| Compound | Space group | Theory | Heat of formation [eV atom⁻¹] | measured |
|---|---|---|---|---|
| LaLiTe2 | Pnma | GGA-PBE | -1.35 | - |
| Fe3CoAs | R3m | r²SCAN | -0.02 | - |
| silver aluminum sulfide | R-3m | r2SCAN+rVV10 | -0.83 | - |
| Al3Os4Ta5Li4 | P-43m | GGA-PBE | -0.34 | - |
| Hg8PdMn | Pm | r²SCAN | -0.08 | - |
| SnSr2Te3 | Pmn21 | r2SCAN+rVV10 | -1.43 | - |
| Cd3O(OH)4 | P-3m1 | r2SCAN+D3 | -1.18 | - |
| germanium phosphide | R3m | r2SCAN+D4 | 0.06 | GeP (C2/m): formation enthalpy -21 kJ/mol (298.15 K) |
| MoHfLi2O4 | I-4m2 | r²SCAN | -2.42 | - |
| PH2I2 | C2 | r2SCAN+D4 | -0.07 | - |
| RbCoF4 | P4/mmm | r2SCAN+U | -2.51 | - |
| thallium bismuth sulfide | R-3m | optB86b-vdW | -0.47 | - |